{"compound": "bond scission of adsorbed CHCHC that gives CHC* and CH* on the Si-terminated (111) surface of NiSi2", "method": "r2SCAN+rVV10//rev-vdW-DF2", "remark": "the same calculation in rev-vdW-DF2 missed its lab check; a much lower path may exist", "forward barrier E_a,fwd, referenced to the adsorbed reactant [eV]": 2.91}
{"compound": "the reaction Mo(OH)* → MoO* + H* on Si-terminated Mo3Si(110)", "method": "optB88-vdW//rev-vdW-DF2", "remark": "the same calculation in rev-vdW-DF2 missed its lab check; the barrier may be too low, as DFT didn't follow the whole path", "forward barrier E_a,fwd, referenced to the adsorbed reactant [eV]": 1.42}
{"compound": "ZnF* dissociation to Zn* and F* on the W(110) surface", "method": "r2SCAN+rVV10//rev-vdW-DF2", "remark": "the same calculation in rev-vdW-DF2 missed its lab check", "forward barrier E_a,fwd, referenced to the adsorbed reactant [eV]": 0.18}
{"compound": "SiCl2N(C(CH3)(NCH(CH3)2))(CH(CH3)2)* → iPr-amd* + SiCl2* on the Si-terminated CoSi2(111) surface", "system": "iPr-amd: N,N'-diisopropylacetamidinate", "method": "rev-vdW-DF2", "remark": "this method missed its lab check", "forward barrier E_a,fwd, referenced to the adsorbed reactant [eV]": 0.98}
{"compound": "CH3CO dissociation into CH3 and CO on the Ni-terminated (100) surface of δ-Ni2Si (lattice axes b < a < c)", "method": "optB88-vdW//rev-vdW-DF2", "remark": "the same calculation in rev-vdW-DF2 missed its lab check", "forward barrier E_a,fwd, referenced to the adsorbed reactant [eV]": 0.95}
{"compound": "*CH3CNHCH3 → *CH3CNHCH2 + *H on the Ni/Si-terminated NiSi(111) facet", "method": "rev-vdW-DF2", "remark": "this method missed its lab check", "forward barrier E_a,fwd, referenced to the adsorbed reactant [eV]": 1.60}
{"compound": "the reaction Al(Me-amd)Cl2* → Al(Me-amd)Cl* + Cl* on Al/Sc-terminated Al3Sc(111)", "system": "Me-amd: N,N'-dimethylacetamidinate", "method": "rev-vdW-DF2", "remark": "this method missed its lab check; a pose with a barely broken bond is lower; an earlier saddle may be higher; the top lies below the separated reactants or products", "forward barrier E_a,fwd, referenced to the adsorbed reactant [eV]": -0.09}
{"compound": "decomposition of adsorbed C6H6 to an adsorbed CCHCHCHCHCH ring and an adsorbed hydrogen atom on Ir(211)", "method": "RPBE//rev-vdW-DF2", "forward barrier E_a,fwd, referenced to the adsorbed reactant [eV]": 1.57, "transition-state level on the energy profile, with the gas-phase reactant as zero [eV]": 0.45}